Compound & Symmetry & System & Theory & Result \\
\hline
barium tantalum arsenide (Ba$_{2}$TaAs$_{3}$) & Cmcm & (100) slab, 6.4 Å thin film & DFT-HSE06 & theoretical electronic band gap 0.00 eV \\
PbCd3S4 & Pm & Br substituting for S (next to 3 Cd), 1 in 16 & DFT-r2SCAN & a 7.004 Å; unit cell dimension b 4.234 Å; unit-cell edge length c 7.460 Å; average distance from the dopant site to its 3 nearest neighbors 2.805 Å; volume change per atom 1.310 % \\